Calculated properties

tetragonal Bi2 Na2 O12 Ti3 Zr1 [P4] was studied in r²SCAN, where its theoretical density equals 6.21 g/cc, its formation energy ΔEcp relative to the most competing phases equals 58 meV/atom and its E_coh equals 5.68 eV per atom.

tetragonal Ir2 Mg2 Zr1 [P4_12_12] was studied in r²SCAN, where its theoretical density equals 10.05 g/cc, its E_coh equals 5.06 eV per atom and its N(EF) equals 0.493 per eV per atom.

Within r²SCAN, B2 TiCo [Pm-3m] is found to have a theoretical density of 6.65 g/cc, a formation energy ΔEcp relative to the most competing phases of -78 meV/atom, an E_coh of 5.11 eV per atom and a N(EF) of 0.58 per eV per atom.

Within r²SCAN, LaPt3 [Pm-3m] is found to have a theoretical density of 16.07 g/cc, a formation energy ΔEcp relative to the most competing phases of 141 meV/atom, an E_coh of 6.13 eV per atom and a N(EF) of 0.58 per eV per atom.

orthorhombic K2 La2 O6 Zr1 [Cmcm] was studied in r²SCAN, where its theoretical density equals 4.34 g/cc, its formation energy ΔEcp relative to the most competing phases equals 82 meV/atom and its E_coh equals 6.01 eV per atom.

Within r²SCAN, orthorhombic Ga1 In4 N5 [Cmc2_1] is found to have a theoretical density of 6.80 g/cc, a formation energy ΔEcp relative to the most competing phases of 16 meV/atom and an E_coh of 3.83 eV per atom.

monoclinic O5 W2 [C2/c] was studied in r²SCAN, where its theoretical density equals 9.10 g/cc, its formation energy ΔEcp relative to the most competing phases equals 71 meV/atom, its E_coh equals 6.48 eV per atom and its N(EF) equals 0.38 per eV per atom.

orthorhombic Be1 N2 Sn1 [Pna2_1] was studied in r²SCAN, where its theoretical density equals 5.89 g/cc, its formation energy ΔEcp relative to the most competing phases equals 57 meV/atom and its E_coh equals 4.59 eV per atom.

hexagonal Al1 Hf6 Pt1 Sb1 [P-6] was studied in r²SCAN, where its theoretical density equals 12.63 g/cc, its formation energy ΔEcp relative to the most competing phases equals 0 meV/atom, its E_coh equals 6.16 eV per atom and its N(EF) equals 0.55 per eV per atom.

Within r²SCAN, tetragonal Cu2 O5 S2 Sc2 Sr3 [I4/mmm] is found to have a theoretical density of 4.83 g/cc, a formation energy ΔEcp relative to the most competing phases of 44 meV/atom and an E_coh of 5.60 eV per atom.

full-Heusler Ru2VGe was studied in r²SCAN, where its theoretical density equals 10.10 g/cc, its formation energy ΔEcp relative to the most competing phases equals -76 meV/atom, its E_coh equals 5.71 eV per atom and its N(EF) equals 0.65 per eV per atom.

tetragonal Al2 Mg5 Te8 [I-4m2] was studied in r2SCAN+rVV10, where its theoretical density equals 4.04 g/cc, its formation energy ΔEcp relative to the most competing phases equals 30 meV/atom and its E_coh equals 3.28 eV per atom.

Within r²SCAN, SiO2 [I-42d] is found to have a theoretical density of 2.23 g/cc, a formation energy ΔEcp relative to the most competing phases of 6 meV/atom and an E_coh of 6.47 eV per atom. In experiments on SiO2 (phase not stated), the density is 2.6 g/cm³ (not fused silica) and the cohesive energy is 1864.9 kJ/mol (enthalpy of atomisation at 298 K).

hexagonal Hf6 Ir1 Sb2 [P-62m] was studied in r²SCAN, where its theoretical density equals 13.19 g/cc, its formation energy ΔEcp relative to the most competing phases equals -49 meV/atom, its E_coh equals 6.27 eV per atom and its N(EF) equals 0.50 per eV per atom.

LiSi2N3 [P61] was studied in r²SCAN, where its theoretical density equals 3.06 g/cc and its E_coh equals 5.48 eV per atom.

PaHfN2 [P4/mmm] was studied in r²SCAN, where its theoretical density equals 13.47 g/cc, its formation energy ΔEcp relative to the most competing phases equals 126 meV/atom, its E_coh equals 7.31 eV per atom and its N(EF) equals 0.43 per eV per atom.

Within r²SCAN, hexagonal Be1 Si1 Zr1 [P6_3/mmc] is found to have a theoretical density of 4.89 g/cc, a formation energy ΔEcp relative to the most competing phases of -106 meV/atom, an E_coh of 5.50 eV per atom and a N(EF) of 0.14 per eV per atom. As measured, it has a density of 4.95 g/cm³ (filled NiAs type, X-ray diffraction).

Within r²SCAN, tetragonal Ca1 Si8 Y3 [P-4m2] is found to have a theoretical density of 3.74 g/cc, a formation energy ΔEcp relative to the most competing phases of 66 meV/atom, an E_coh of 4.84 eV per atom and a N(EF) of 0.35 per eV per atom.

Within r²SCAN, hexagonal C4 Ga2 Ti1 V8 Zn3 [P-6m2] is found to have a theoretical density of 6.29 g/cc, a formation energy ΔEcp relative to the most competing phases of 48 meV/atom, an E_coh of 5.05 eV per atom and a N(EF) of 0.41 per eV per atom.

rhombohedral Ta8 Ti1 V1 [R-3m] was studied in r²SCAN, where its theoretical density equals 14.61 g/cc, its formation energy ΔEcp relative to the most competing phases equals 68 meV/atom, its E_coh equals 7.26 eV per atom and its N(EF) equals 1.32 per eV per atom.

tetragonal O4 Sn1 Zn2 [P4_122] was studied in r²SCAN, where its theoretical density equals 6.42 g/cc, its formation energy ΔEcp relative to the most competing phases equals 8 meV/atom and its E_coh equals 4.24 eV per atom. Measurements on O4 Sn1 Zn2 (spinel, Fd-3m) find a density of 6.393 g/cm³ (X-ray density).

trigonal Ir2 Mg2 Ti1 [P-3m1] was studied in r²SCAN, where its theoretical density equals 9.05 g/cc, its E_coh equals 4.95 eV per atom and its N(EF) equals 0.45 per eV per atom.

Within r²SCAN, monoclinic B2 V1 W3 [Cm] is found to have a theoretical density of 14.59 g/cc, an E_coh of 7.23 eV per atom and a N(EF) of 0.548 per eV per atom.

Within r²SCAN, orthorhombic Hf1 Ni1 Si1 [Pnma] is found to have a theoretical density of 10.18 g/cc, a formation energy ΔEcp relative to the most competing phases of -44 meV/atom, an E_coh of 6.14 eV per atom and a N(EF) of 0.12 per eV per atom.